First-principles data

Compound, System, Theory, Remark, Thermodynamic threshold energy at 0 K [eV]
gas-phase electron-impact dissociative ionization PtOBr2 + e⁻ → O⁺ + PtBr2 + 2e⁻, -, B2GP-PLYP-D3(BJ)//ωB97X-D3(BJ), not checked against measurements; a ground state's spin is unsure, 16.29
electron-impact fragmentation of GaHI gas into the cation GaI⁺ and the atomic anion H⁻, -, PBE0-D3(BJ)//ωB97X-D3(BJ), not checked against measurements, 9.50
gas-phase dissociative ionization e⁻ + Mo(acac)2 → Mo(acac) + acac⁺ (rearranged) + 2 e⁻, acac: acetylacetonato, B2GP-PLYP-D3(BJ)//ωB97X-D3(BJ), not checked against measurements; a ground state's spin is unsure, 14.07
electron-impact fragmentation of FeH2 gas into the cation FeH⁺ and the atomic anion H⁻, -, CCSD(T)//ωB97X-D3(BJ), not checked against measurements, 9.68
the gas-phase dissociative ionization e⁻ + NEtMe2 → NEtMe + CH3⁺ + 2 e⁻, parent molecule: ethyldimethylamine, PBE0-D3(BJ)//ωB97X-D3(BJ), -, 13.10
the gas-phase dissociative ionization e⁻ + EtCOOH → C2H5 + HOCO⁺ + 2 e⁻, parent molecule: propionic acid, PBE0-D3(BJ)//ωB97X-D3(BJ), -, 11.99
gas-phase dissociative electron attachment e⁻ + Hf(NH2)2(NMe2)2 → Hf(NH2)(NMe2)2⁻ + NH2, -, B2GP-PLYP-D3(BJ)//ωB97X-D3(BJ), not checked against measurements, 4.34
gas-phase ion-pair process e⁻ + Y(SH)2 → Y(SH)⁺ + SH⁻ + e⁻, -, PBE0-D3(BJ)//ωB97X-D3(BJ), not checked against measurements, 7.75
gas-phase ion-pair process e⁻ + WF5(NCO) → WF5⁺ + NCO⁻ + e⁻, -, r²SCAN-D4//ωB97X-D3(BJ), not checked against measurements, 9.40
BO⁻ formation from gaseous BOBr by electron-induced ion-pair dissociation with loss of Br⁺, -, r²SCAN-D4//ωB97X-D3(BJ), not checked against measurements, 13.84
gas-phase ion-pair formation e⁻ + GaH3(py) → GaH2(py)⁺ + H⁻ + e⁻, py: pyridine, r²SCAN-D4//ωB97X-D3(BJ), not checked against measurements, 7.91
gas-phase electron-impact dissociative ionization MoSF + e⁻ → S⁺ + MoF + 2e⁻, -, CCSD(T)//ωB97X-D3(BJ), not checked against measurements; a large triples correction, 14.92
gas-phase electron-impact dissociative ionization AlH(NH3) + e⁻ → NH3⁺ + AlH + 2e⁻, -, B2GP-PLYP-D3(BJ)//ωB97X-D3(BJ), not checked against measurements, 10.55
the gas-phase dissociative electron attachment e⁻ + n-C3F7OCF=CF2 → CF3CFCF2OCFCF2⁻ (rearranged) + F, parent molecule: perfluoro(propyl vinyl ether), ωB97M-V//ωB97X-D3(BJ), not checked against measurements, 1.34
the gas-phase dissociative electron attachment e⁻ + SiCl2BrI → SiCl2I⁻ + Br, -, ωB97M-V//ωB97X-D3(BJ), not checked against measurements, 0.62
gas-phase dissociative ionization e⁻ + CHF=CH → CHF + CH⁺ + 2 e⁻, parent molecule: 2-fluorovinyl radical, PBE0-D3(BJ)//ωB97X-D3(BJ), not checked against measurements, 17.76
gas-phase dissociative ionization e⁻ + SnF4(NMe3) → SnF4⁺ + NMe3 + 2 e⁻, -, B2GP-PLYP-D3(BJ)//ωB97X-D3(BJ), not checked against measurements, 15.78
the gas-phase dissociative ionization e⁻ + ZnEtPh → ZnEt + Ph⁺ + 2 e⁻, -, B2GP-PLYP-D3(BJ)//ωB97X-D3(BJ), not checked against measurements, 11.68
gas-phase dissociative ionization e⁻ + GaMe3(PH3) → GaMe2(PH3) + CH3⁺ + 2 e⁻, -, CCSD(T)//ωB97X-D3(BJ), not checked against measurements, 13.08
the gas-phase dissociative electron attachment e⁻ + ZrCl4 → ZrCl3 + Cl⁻, -, CCSD(T)//ωB97X-D3(BJ), not checked against measurements, 1.36
the gas-phase dissociative ionization e⁻ + TaCl5(CO) → TaCl4(CO) + Cl⁺ + 2 e⁻, -, ωB97M-V//ωB97X-D3(BJ), not checked against measurements, 16.40
gas-phase electron-impact dissociative ionization Au(PH3) + e⁻ → Au⁺ + PH3 + 2e⁻, -, B2GP-PLYP-D3(BJ)//ωB97X-D3(BJ), not checked against measurements, 10.15
gas-phase dissociative ionization e⁻ + n-C5H12 → CH3CH2CH2CH2CH2 + H⁺ + 2 e⁻, parent molecule: pentane, PBE0-D3(BJ)//ωB97X-D3(BJ), -, 17.79
gas-phase electron-impact dissociative ionization TaCl2I + e⁻ → Cl⁺ + TaClI + 2e⁻, -, r²SCAN-D4//ωB97X-D3(BJ), not checked against measurements; a ground state's spin is unsure, 17.90
the gas-phase dissociative electron attachment e⁻ + VO2Br → VOBr + O⁻, -, B2GP-PLYP-D3(BJ)//ωB97X-D3(BJ), not checked against measurements, 4.77
gas-phase dissociative ionization e⁻ + RhCp(OH2) → RhCp + H2O⁺ + 2 e⁻, -, r²SCAN-D4//ωB97X-D3(BJ), not checked against measurements, 13.04
"dissociative (e,2e) reaction of gas-phase (SiF3)2O leading to atomic F and rearranged SiF3OSiF2⁺", parent molecule: hexafluorodisiloxane, CCSD(T)//ωB97X-D3(BJ), not checked against measurements, 15.42
gas-phase ion-pair formation e⁻ + Ni(OMe) → Ni⁺ + OCH3⁻ + e⁻, -, PBE0-D3(BJ)//ωB97X-D3(BJ), not checked against measurements; the double hybrid and the other functionals disagree, 9.01
gas-phase dissociative electron attachment e⁻ + MeCp → C5H4⁻ (SMILES [C]1C=CC=C1) + CH3, parent molecule: methylcyclopentadienyl radical, ωB97M-V//ωB97X-D3(BJ), not checked against measurements, 2.83
gas-phase DEA pathway of W(CO)3(PH3) with W(CO)2(PH3)⁻ as the ionic fragment and CO as the neutral fragment, -, ωB97M-V//ωB97X-D3(BJ), not checked against measurements, 0.91
gas-phase electron-impact dissociative ionization NbF2Cl + e⁻ → Cl⁺ + NbF2 + 2e⁻, -, CCSD(T)//ωB97X-D3(BJ), not checked against measurements, 17.23
gas-phase DEA pathway of ZnH(NiPr2) with ZnH⁻ as the ionic fragment and NiPr2 as the neutral fragment, -, r²SCAN-D4//ωB97X-D3(BJ), not checked against measurements, 2.17